{"compound": "MoNi5", "space_group": "Cmmm", "system": "at 4 GPa", "method": "HSE06", "N(E) within ~0.2 eV of EF [states/eV per atom]": 0.447}